Task: estimate the PW91 result for TiSi(010) surface in Cmmm, #65 (16.5 Å thick film).
Answer: electronic DOS in a window of about ±0.2 eV centered on the Fermi energy 0.643 states/eV per atom

Q: What does DFT (LDA) give for IrNi₂Cu in Pmmm, #47?
A: The electronic DOS in a window of about ±0.2 eV centered on the Fermi energy is 1.518 states/eV per atom, the average band velocity magnitude at E_F is 1.915 10⁵ m/s and the largest single-site spin moment (m_max) is 0.000 μ_B.

Q: What does DFT (LDA) give for beta-Sn-type InSb(100) surface (8.7 Å thick film)?
A: The electronic DOS in a window of about ±0.2 eV centered on the Fermi energy is 0.402 states/eV per atom.

Task: estimate the DFT-PBE result for HfWTe₈(100) surface in P422, #89 (13.2 Å thick film).
Answer: electronic DOS in a window of about ±0.2 eV centered on the Fermi energy 0.568 states/eV per atom

Q: What does DFT-PBEsol give for a (001) slab of PtNi₂ (thickness ≈ 12 Å, indexed as {110} in the underlying cubic cell)?
A: The electronic DOS in a window of about ±0.2 eV centered on the Fermi energy is 1.652 states/eV per atom, the degree of spin polarisation around E_F is -67.19 % and the largest single-site spin moment (m_max) is 0.819 μ_B.

Task: estimate the DFT-PBEsol result for D022 VPd₃ in I4/mmm, #139.
Answer: electronic DOS in a window of about ±0.2 eV centered on the Fermi energy 0.834 states/eV per atom, average band velocity magnitude at E_F 2.902 10⁵ m/s, degree of spin polarisation around E_F 23.06 % and largest single-site spin moment (m_max) 0.378 μ_B

Task: estimate the DFT-PBEsol result for ZrSi2-type HfGe₂(001) surface (3.8 Å thick film).
Answer: electronic DOS in a window of about ±0.2 eV centered on the Fermi energy 0.774 states/eV per atom

Task: estimate the DFT-r2SCAN result for ordered W₀.₂₅Mo₀.₇₅C(100) surface in Imm2, #44 (7.2 Å thick film) (remark: doubtful).
Answer: electronic DOS in a window of about ±0.2 eV centered on the Fermi energy 0.360 states/eV per atom

Q: What does DFT-PBE give for pyrite PdSe₂(010) surface (9.4 Å thick film)?
A: The electronic DOS in a window of about ±0.2 eV centered on the Fermi energy is 0.413 states/eV per atom.

Q: What does DFT (LDA) give for fcc Ag(111) surface (12.0 Å thick film) (remark: doubtful: the differences between the cells may be largely numerical noise or rounding)?
A: The electronic DOS in a window of about ±0.2 eV centered on the Fermi energy is 0.289 states/eV per atom.

Q: What does DFT-PBE give for Cu2Sb-type MnAlGe(100) surface (9.7 Å thick film)?
A: The electronic DOS in a window of about ±0.2 eV centered on the Fermi energy is 0.537 states/eV per atom, the degree of spin polarisation around E_F is -11.46 % and the largest single-site spin moment (m_max) is 2.697 μ_B.

Task: estimate the RPBE result for CaAl₂C₂ in P2/m, #10.
Answer: electronic DOS in a window of about ±0.2 eV centered on the Fermi energy 0.274 states/eV per atom

Q: What does DFT-PBEsol give for a (010) slab of BeNi₃Al₂ (parent-cubic {110} orientation, thickness of about 12 Å, with replacement of the outermost aluminum by silicon)?
A: The electronic DOS in a window of about ±0.2 eV centered on the Fermi energy is 0.480 states/eV per atom.

Task: estimate the PBE+SOC result for TiTe₂ in R3m, #160 (remark: doubtful).
Answer: electronic DOS in a window of about ±0.2 eV centered on the Fermi energy 0.602 states/eV per atom

Task: estimate the vdW-DF-C09 result for pyrite-type PdSb₂(001) surface (6.5 Å thick film) (remark: doubtful).
Answer: electronic DOS in a window of about ±0.2 eV centered on the Fermi energy 0.281 states/eV per atom

Task: estimate the DFT (LDA) result for the (001) surface of modderite (CoAs) (8.8 Å thick film).
Answer: electronic DOS in a window of about ±0.2 eV centered on the Fermi energy 0.570 states/eV per atom and largest single-site spin moment (m_max) 0.002 μ_B

Task: estimate the DFT-PBE result for the (110) surface of VN in F-43m (7.7 Å film).
Answer: electronic DOS in a window of about ±0.2 eV centered on the Fermi energy 0.905 states/eV per atom

Q: What does DFT-PBEsol give for hexagonal close-packed Os?
A: The electronic DOS in a window of about ±0.2 eV centered on the Fermi energy is 0.614 states/eV per atom and the average band velocity magnitude at E_F is 7.736 10⁵ m/s.

Task: estimate the DFT-PBE result for a (001) slab of CoAl₂ (~8 Å thick, outermost Al replaced by Ti).
Answer: electronic DOS in a window of about ±0.2 eV centered on the Fermi energy 0.933 states/eV per atom, degree of spin polarisation around E_F 84.90 % and largest single-site spin moment (m_max) 1.190 μ_B

Q: What does DFT-PBEsol give for K(001) surface in Im3̄m, #229 (7.8 Å thick film) (remark: doubtful)?
A: The electronic DOS in a window of about ±0.2 eV centered on the Fermi energy is 0.900 states/eV per atom.

Q: What does DFT-PBEsol give for a (111) film of Pt (about 9 Å thick)?
A: The electronic DOS in a window of about ±0.2 eV centered on the Fermi energy is 1.923 states/eV per atom.

Q: What does DFT-PBE give for C49 ZrSi₂(001) surface (5.5 Å thick film) (remark: doubtful)?
A: The electronic DOS in a window of about ±0.2 eV centered on the Fermi energy is 0.467 states/eV per atom.

Q: What does r²SCAN+rVV10 give for HfNi₄As₂(001) surface in P4₂/mnm, #136 (7.5 Å thick film)?
A: The electronic DOS in a window of about ±0.2 eV centered on the Fermi energy is 0.786 states/eV per atom.

Task: estimate the DFT (LDA) result for TaNbWC₃(110) surface in I4mm, #107 (6.6 Å thick film).
Answer: electronic DOS in a window of about ±0.2 eV centered on the Fermi energy 0.481 states/eV per atom

Task: estimate the LDA+SOC result for rutile WO₂(001) surface in P4₂/mnm, #136 (6.8 Å thick film) (remark: doubtful).
Answer: electronic DOS in a window of about ±0.2 eV centered on the Fermi energy 0.154 states/eV per atom

Task: estimate the rSCAN result for TiNiAl₄(010) surface in Amm2, #38 (7.8 Å thick film).
Answer: electronic DOS in a window of about ±0.2 eV centered on the Fermi energy 0.544 states/eV per atom

Task: estimate the DFT-PBEsol result for ordered Hf₀.₅Ti₀.₅GeSi(110) surface in F222, #22 (4.4 Å thick film).
Answer: electronic DOS in a window of about ±0.2 eV centered on the Fermi energy 0.616 states/eV per atom

Task: estimate the PW91 result for CsC8 in P6/mmm.
Answer: electronic DOS in a window of about ±0.2 eV centered on the Fermi energy 0.221 states/eV per atom

Q: What does DFT-PBEsol give for NiSi(001) surface in Pmmn, #59 (18.7 Å thick film)?
A: The electronic DOS in a window of about ±0.2 eV centered on the Fermi energy is 0.363 states/eV per atom.

Task: estimate the DFT-PBEsol result for a (101̄0) slab of Ti (~13 Å thick, outermost Ti replaced by Ta).
Answer: electronic DOS in a window of about ±0.2 eV centered on the Fermi energy 1.435 states/eV per atom

Task: estimate the RPBE result for Z-phase NbCrN(100) surface (7.6 Å thick film) (remark: doubtful).
Answer: electronic DOS in a window of about ±0.2 eV centered on the Fermi energy 0.847 states/eV per atom

Q: What does DFT-PBEsol give for TiVSi₂ in Immm, #71?
A: The electronic DOS in a window of about ±0.2 eV centered on the Fermi energy is 0.624 states/eV per atom and the average band velocity magnitude at E_F is 4.136 10⁵ m/s.